We ran r2SCAN on RbMgH2F [P4/mmm] (+0.75% strain applied along the [110] axis) and found that its energy relative to the unstrained structure is 0.201 meV atom⁻¹ and its uniaxial stress (tension positive) is 0.633 GPa.
We ran SevenNet-0+D3(BJ) (machine-learned potential) on MgGeP2O8 [C2/m] (-2% strain applied along the [001] axis) and found that its energy relative to the unstrained structure is 1.537 meV atom⁻¹ and its uniaxial stress (tension positive) is -2.370 GPa.
We ran PBEsol on CdZn2SSe2 [Cm] (+1% uniaxial strain along [100]) and found that its energy relative to the unstrained structure is 0.599 meV atom⁻¹ and its uniaxial stress (tension positive) is 0.839 GPa.
We ran LAK on MnPd2Pb [Fm-3m] (+2.4% biaxial strain parallel to (001)) (remark: doubtful) and found that its energy relative to the unstrained structure is 1.242 meV atom⁻¹.
When Sn2SiGe5 [Cm] (+2% biaxial strain parallel to (001)) is calculated with GFN1-xTB (tight binding), the energy relative to the unstrained structure is 6.552 meV atom⁻¹ and the average in-plane stress (σ_xx + σ_yy)/2 (tensile > 0) is 2.009 GPa.
When Cu3N [Pm-3m] (+0.8% biaxial strain parallel to (110)) is calculated with MACE-MPA-0 (machine-learned potential), the energy relative to the unstrained structure is 0.795 meV atom⁻¹ and the average in-plane stress (σ_xx + σ_yy)/2 (tensile > 0) is 1.149 GPa.
We ran GFN1-xTB (tight binding) on InGa2Al2As5 [I-4m2] (+3% strain applied along the [110] axis) and found that its energy relative to the unstrained structure is 3.395 meV atom⁻¹ and its uniaxial stress (tension positive) is 1.618 GPa.
We ran PET-MAD-S 1.6 (machine-learned potential) on zinc-blende BP [F-43m] (-2.4% uniaxial strain along [001], other dimensions held) and found that its energy relative to the unstrained structure is 7.009 meV atom⁻¹ and its uniaxial stress (tension positive) is -8.134 GPa.
When Sc3As2S [P-3m1] ((0001) in-plane biaxial strain of +3.6%, no out-of-plane cell relaxation) is calculated with PET-OMAD-S (machine-learned potential), the energy relative to the unstrained structure is 29.95 meV atom⁻¹ and the average in-plane stress (σ_xx + σ_yy)/2 (tensile > 0) is 6.552 GPa.
We ran r2SCAN on Pt5Au [P4/mmm] (+2.4% biaxial strain in the (001) plane) (remark: doubtful) and found that its energy relative to the unstrained structure is 7.465 meV atom⁻¹.
We ran PET-OMAD-S+D3(BJ) (machine-learned potential) on InAl4As2Sb3 [Cm] (+1% uniaxial strain along [010]) and found that its energy relative to the unstrained structure is 0.577 meV atom⁻¹ and its uniaxial stress (tension positive) is 0.715 GPa.
When NaLiAu2Pb2Te4 [P2] (-2% strain applied along the [100] axis) is calculated with r2SCAN, the energy relative to the unstrained structure is 1.167 meV atom⁻¹ and the uniaxial stress (tension positive) is -0.567 GPa.
When SrMg2P2 [P-3m1] (+2.4% [0001] uniaxial strain, lateral dimensions fixed) is calculated with PBEsol, the energy relative to the unstrained structure is 3.960 meV atom⁻¹ and the uniaxial stress (tension positive) is 2.345 GPa.
We ran optB88-vdW on MgHg3S2Te2 [R3m] (+2% biaxial strain parallel to (0001)) and found that its energy relative to the unstrained structure is 5.335 meV atom⁻¹ and its average in-plane stress (σ_xx + σ_yy)/2 (tensile > 0) is 1.382 GPa.
When Cd2SSe [R3m] (+3% biaxial strain parallel to (0001)) is calculated with MS1, the energy relative to the unstrained structure is 12.44 meV atom⁻¹ and the average in-plane stress (σ_xx + σ_yy)/2 (tensile > 0) is 2.560 GPa.
When ZnAsS3 [C2/m] (+0.5% biaxial strain in the (001) plane) is calculated with PBEsol+D3(BJ), the energy relative to the unstrained structure is 0.371 meV atom⁻¹ and the average in-plane stress (σ_xx + σ_yy)/2 (tensile > 0) is 0.744 GPa.
We ran rVV10 on Hf2PtS5Se [P3m1] (+1% strain applied along the [1-100] axis) and found that its energy relative to the unstrained structure is 0.907 meV atom⁻¹ and its uniaxial stress (tension positive) is 1.320 GPa.
We ran LDA on Mg5SSeTe3 [R3m] (+1.6% [0001] uniaxial strain, lateral dimensions fixed) and found that its energy relative to the unstrained structure is 1.749 meV atom⁻¹ and its uniaxial stress (tension positive) is 1.216 GPa.
When half-Heusler TiCoSb [F-43m] (+2.4% biaxial strain in the (001) plane, other dimensions held) is calculated with LDA, the energy relative to the unstrained structure is 20.00 meV atom⁻¹ and the average in-plane stress (σ_xx + σ_yy)/2 (tensile > 0) is 8.569 GPa.
We ran PBEsol on BaAg2TiF8 [P2/m] (-0.75% biaxial strain parallel to (100)) and found that its energy relative to the unstrained structure is 0.408 meV atom⁻¹ and its average in-plane stress (σ_xx + σ_yy)/2 (tensile > 0) is -0.538 GPa.
We ran LDA on In4TeSe2S [Cm] ((100) in-plane biaxial strain of -4.5%, no out-of-plane cell relaxation) and found that its energy relative to the unstrained structure is 38.25 meV atom⁻¹ and its average in-plane stress (σ_xx + σ_yy)/2 (tensile > 0) is -5.206 GPa.
When kesterite-type Cu2ZnSnSe4 (+3% shear deformation between [110] and [001]) is calculated with r2SCAN, the energy relative to the unstrained structure is 2.430 meV atom⁻¹ and the τ is 1.120 GPa.
We ran r²SCAN+D3(BJ)-ATM on AgCuMgSnTe4 [I-4] (-1% strain applied along the [001] axis) and found that its energy relative to the unstrained structure is 0.274 meV atom⁻¹ and its uniaxial stress (tension positive) is -0.276 GPa.
We ran r²SCAN+D3(BJ)-ATM on K2Na2MgZn3P4 [Fmm2] (+1% strain applied along the [100] axis) and found that its energy relative to the unstrained structure is 0.540 meV atom⁻¹ and its uniaxial stress (tension positive) is 0.811 GPa.
We ran PBEsol on Sn3Si5GeC3 [Cm] (-1.5% biaxial strain in the (001) plane) and found that its energy relative to the unstrained structure is 6.255 meV atom⁻¹ and its average in-plane stress (σ_xx + σ_yy)/2 (tensile > 0) is -3.688 GPa.
We ran optB88-vdW on Sn4TiS4Se6 [P3m1] (+2.25% biaxial strain parallel to (0001)) and found that its energy relative to the unstrained structure is 8.816 meV atom⁻¹ and its average in-plane stress (σ_xx + σ_yy)/2 (tensile > 0) is 2.494 GPa.
We ran PBEsol on wurtzite InN [P63mc] (+1.5% shear deformation between [1-100] and [0001]) and found that its energy relative to the unstrained structure is 0.505 meV atom⁻¹ and its τ is 0.707 GPa.
When fergusonite LuNbO4 [C2/c] (+2% biaxial strain in the (001) plane, other dimensions held) is calculated with PET-MAD-S 1.6 (machine-learned potential), the energy relative to the unstrained structure is 8.973 meV atom⁻¹ and the average in-plane stress (σ_xx + σ_yy)/2 (tensile > 0) is 5.711 GPa.
We ran LDA on TaPtAl [F-43m] (-3.6% [110] uniaxial strain, lateral dimensions fixed) and found that its energy relative to the unstrained structure is 24.25 meV atom⁻¹ and its uniaxial stress (tension positive) is -12.27 GPa.
We ran EAM (force field) on FeNi4 [Immm] (+3% biaxial strain parallel to (100)) and found that its energy relative to the unstrained structure is 24.07 meV atom⁻¹ and its average in-plane stress (σ_xx + σ_yy)/2 (tensile > 0) is 11.05 GPa.
When antifluorite Ca2Si (+4.5% strain applied along the [001] axis) is calculated with WC, the energy relative to the unstrained structure is 14.60 meV atom⁻¹ and the uniaxial stress (tension positive) is 3.488 GPa.
We ran SCAN+rVV10 on FrInO2 [I-42d] (-2% strain applied along the [100] axis) and found that its energy relative to the unstrained structure is 1.941 meV atom⁻¹ and its uniaxial stress (tension positive) is -1.284 GPa.